Computed values

Crystal; Symmetry; Case; experiment; Functional; Result
Mo2TaTi; Pmmm; -; -; PET-OMAD-S (machine-learned potential); ΔHf -0.08 eV atom⁻¹
NiSc3Si3; C2/m; (001) plane strained biaxially by -4.5%, remaining dimensions unchanged; -; BLYP; "density of electronic states g(E) within roughly 0.4 eV on either side of the Fermi level 0.593 states/eV per atom; strain energy 60.50 meV per atom; ⟨σ∥⟩ (tension positive) -13.59 GPa"
wurtzite GaP; P63mc; -; "GaP (F-43m): Poisson's ratio = 0.305 (298 K), longitudinal speed of sound = 6.32 km/s (298 K), transverse speed of sound = 3.75 km/s; GaP (zincblende, F-43m): Knoop hardness = 964 kgf/mm², or 9.45 GPa, Debye temperature = 450 K (0 K)"; PET-MAD-S 1.6 (machine-learned potential); "C44 41.60 GPa; ν (Hill average) 0.239; calculated Vickers hardness (empirical relation) 7.613 GPa; polycrystalline P-wave velocity 5.963 km s⁻¹; polycrystalline transverse sound velocity 3.493 km s⁻¹; θD from the mean sound velocity 423.1 K"
AlGaYN3; P1; -; -; revPBE; conduction-band effective mass 0.65 m₀